Calculated properties

Task: estimate the r²SCAN+D4 result for AlInS2Se (Cc).
Answer: computed E_g 2.3 eV

Task: estimate the r²SCAN+rVV10 result for Sc3RuAg2 (P4/mmm).
Answer: computed E_g 0.0 eV

Task: estimate the DFT (r2SCAN) result for HfAgIn (P63/mmc) (on the lattice of HfPdIn).
Answer: computed E_g 0.0 eV

Task: estimate the MS1 result for Nb2Ta (C2/m) (+0.5% uniaxial strain along [100]).
Answer: computed E_g 0.0 eV

Q: What does BEEF-vdW give for orthorhombic La₂CuAuZn₄SnGe (Amm2)?
A: The computed E_g is 0.0 eV.

Task: estimate the hybrid DFT (HSE06) result for trigonal W₂Al (P3̄m1).
Answer: computed E_g 0.0 eV

Task: estimate the hybrid DFT (HSE06) result for orthorhombic Fr₂SeS₂ (Cmc2₁).
Answer: computed E_g 2.2 eV

Task: estimate the hybrid DFT (HSE06) result for Mg5SSe3Te (R3m).
Answer: computed E_g 2.3 eV